Calculated properties

TiPtS$_{2}$Se$_{2}$ (P-3m1, no. 164) by r²SCAN+SOC (remark: doubtful: it includes the strain energy of another functional's geometry) → formation energy per atom -0.9 eV/atom
In4GaP3Sb2 (Imm2) by DFT-r2SCAN → formation energy per atom -0.3 eV/atom
InScAlN$_{3}$ (C2/m, no. 12) by DFT (LDA) (remark: doubtful: it includes the strain energy of another functional's geometry) → formation energy per atom -1.4 eV/atom
HgBe$_{4}$STe$_{4}$ (R3m, no. 160) by DFT-PBEsol → formation energy per atom -0.3 eV/atom
TiWN (P31m, no. 157) by DFT-PBEsol → formation energy per atom -1.0 eV/atom
Cs$_{2}$CoClF$_{5}$ (I4mm, no. 107) by DFT-PBEsol (remark: doubtful) → formation energy per atom -2.1 eV/atom
Sr$_{2}$PdIn$_{3}$ (Cm, no. 8) by DFT-HSE06 → formation energy per atom -0.6 eV/atom
MgCdHgS$_{3}$ (Cm, no. 8) by PET-MAD-S 1.6+D3(BJ) (machine-learned potential) → formation energy per atom -0.9 eV/atom
Ba$_{4}$NaCuO$_{6}$ (C2/m, no. 12) by DFT-PBEsol → formation energy per atom -2.1 eV/atom
PtNiCuAl$_{3}$ (P4mm, no. 99) by optB88-vdW → formation energy per atom -0.6 eV/atom
Li$_{2}$LaScTe$_{4}$ (P2/m, no. 10) by AM05 → formation energy per atom -1.3 eV/atom
HfPt (P2$_{1}$/m, no. 11) by DFT-PBEsol (remark: doubtful: it relaxed to a cell whose proportions differ from the given one's by over 8%) → formation energy per atom -1.1 eV/atom; vs experimental value: HfPt (phase not stated): formation enthalpy = -226.7 kJ/mol (crystal structure not reported)
ordered Ge$_{0.25}$Sn$_{0.75}$ (I-42d, no. 122) by DFT-PBEsol → formation energy per atom 0.0 eV/atom
CoPdNi$_{4}$ (P3m1, no. 156) by DFT-PBEsol → formation energy per atom 0.1 eV/atom
ordered Hf$_{1.5}$Zr$_{0.5}$N (Amm2, no. 38) by SevenNet-0 (machine-learned potential) → formation energy per atom -1.3 eV/atom
BeZnSn$_{2}$As$_{4}$ (I-42m, no. 121) by DFT-PBEsol → formation energy per atom -0.2 eV/atom
MgZnSeS (P1) by DFT-r2SCAN → formation energy per atom -1.2 eV/atom
GeHf2C3 (P3m1) by DFT-r2SCAN → formation energy per atom -0.1 eV/atom
InGa$_{3}$Al$_{2}$Sb$_{6}$ (C222, no. 21) by PET-OMAD-S+D3(BJ) (machine-learned potential) → formation energy per atom 0.0 eV/atom
Sc$_{2}$AgGa (P4/mmm, no. 123) by DFT-PBEsol → formation energy per atom -0.5 eV/atom
β-TaNO by DFT-PBEsol → formation energy per atom -2.1 eV/atom
ordered ZnSn$_{0.75}$Ge$_{0.25}$N$_{2}$ (P1, no. 1) by DFT-HSE06 → formation energy per atom 0.0 eV/atom
In2Al2PAs3 (P3m1) by DFT (LDA) → formation energy per atom -0.3 eV/atom
YGe3 (Pm-3m) by DFT (LDA) → formation energy per atom -0.5 eV/atom
Al$_{5}$P$_{2}$AsN$_{2}$ (I-4m2, no. 119) by DFT-r2SCAN → formation energy per atom -0.8 eV/atom
BeHg4S5 (I-4) by DFT-r2SCAN → formation energy per atom -0.4 eV/atom
MoPt3 (P4/mmm) by MS-PBEl → formation energy per atom -0.3 eV/atom
ordered PbSnTe$_{0.5}$SSe$_{0.5}$ (Cm, no. 8) by DFT-PBEsol → formation energy per atom -0.4 eV/atom
Rb2I2Br3Cl (R3m) by RPA@r²SCAN → formation energy per atom -1.2 eV/atom
HfNbSn (I4mm, no. 107) by DFT-r2SCAN → formation energy per atom -0.2 eV/atom
CsRhSe2 (P-3m1) by DFT-PBEsol → formation energy per atom -0.7 eV/atom
Rb$_{2}$PoBr$_{6}$ (I4/m, no. 87) by DFT-PBEsol → formation energy per atom -1.3 eV/atom